Calculated properties

| formula | space group | case | theory | remark | result |
|---|---|---|---|---|---|
| monoclinic HfTa3Si4 | Pm | - | rev-vdW-DF2 | - | D(E) averaged from about 0.2 eV below to about 0.2 eV above E_F 0.506 states/eV per atom |
| cubic Laves phase SrPd2 | - | - | r2SCAN meta-GGA | - | D(E) averaged from about 0.2 eV below to about 0.2 eV above E_F 0.381 states/eV per atom |
| cubic BeCo2Si | Fm-3m | - | r2SCAN meta-GGA | - | D(E) averaged from about 0.2 eV below to about 0.2 eV above E_F 0.346 states/eV per atom; average v_F 3.283 10⁵ m/s |
| GaGe | P63mc | on the lattice of SnGe | MS2 | - | D(E) averaged from about 0.2 eV below to about 0.2 eV above E_F 0.871 states/eV per atom |
| monoclinic Fe5Co3 | C2/m | (001) plane strained biaxially by -2.4% | DFT (PBEsol) | - | D(E) averaged from about 0.2 eV below to about 0.2 eV above E_F 0.839 states/eV per atom; spin polarization around the Fermi energy -36.35 %; maximum site-projected spin moment 2.479 μB; ⟨σ_∥⟩ (tension positive) -10.48 GPa |
| AuNiPdSn | P3m1 | -2.4% biaxial strain in the (11-20) plane | DFT (PBEsol) | - | D(E) averaged from about 0.2 eV below to about 0.2 eV above E_F 0.508 states/eV per atom; average v_F 4.737 10⁵ m/s; E_strain 6.352 meV atom⁻¹; ⟨σ_∥⟩ (tension positive) -2.554 GPa |
| L12 YAl3 | - | - | r2SCAN meta-GGA | - | D(E) averaged from about 0.2 eV below to about 0.2 eV above E_F 0.286 states/eV per atom; average v_F 8.554 10⁵ m/s |
| hexagonal CrN | P-6m2 | +1.12% shear, axes [1-100] and [11-20] | DFT (PBE) | - | D(E) averaged from about 0.2 eV below to about 0.2 eV above E_F 0.712 states/eV per atom; average v_F 3.285 10⁵ m/s; E_strain 0.808 meV atom⁻¹; stress in shear 2.828 GPa |
| rhombohedral CdRuP2 | R3m | - | MS2 | doubtful: the average over energy may be far from the value at the Fermi level itself, and can even change the other way | D(E) averaged from about 0.2 eV below to about 0.2 eV above E_F 0.788 states/eV per atom |
| delta2-MoN | - | uniaxial strain ∥ [0001]: +2.25% | DFT (PBEsol) | - | D(E) averaged from about 0.2 eV below to about 0.2 eV above E_F 0.501 states/eV per atom; average v_F 6.798 10⁵ m/s; uniaxial stress (+ tensile, − compressive) 15.63 GPa |
| tetragonal TiYAl2O6 | P4/mmm | under 20 GPa | DFT-LDA | - | D(E) averaged from about 0.2 eV below to about 0.2 eV above E_F 0.301 states/eV per atom; spin polarization around the Fermi energy 87.67 %; maximum site-projected spin moment 0.809 μB |
| hexagonal Co3Au3Sn2 | P-6m2 | - | MS2 | - | D(E) averaged from about 0.2 eV below to about 0.2 eV above E_F 0.554 states/eV per atom; spin polarization around the Fermi energy -39.14 %; maximum site-projected spin moment 1.676 μB |
| B2 PdAl | Pm-3m | +0.5% biaxial strain in the (110) plane | rSCAN | - | D(E) averaged from about 0.2 eV below to about 0.2 eV above E_F 0.305 states/eV per atom; average v_F 10.95 10⁵ m/s |
| orthorhombic W5Mo2 | Fmmm | - | LDA (VWN) | - | D(E) averaged from about 0.2 eV below to about 0.2 eV above E_F 0.549 states/eV per atom |
| Hf3Zr3N4 | Cm | - | DFT (PBE) | - | D(E) averaged from about 0.2 eV below to about 0.2 eV above E_F 0.450 states/eV per atom |
| hexagonal NbP | P63/mmc | starting from the wurtzite structure | PW91 | doubtful: the k-mesh, or the interpolation on it, may be too coarse | D(E) averaged from about 0.2 eV below to about 0.2 eV above E_F 0.548 states/eV per atom; average v_F 3.296 10⁵ m/s |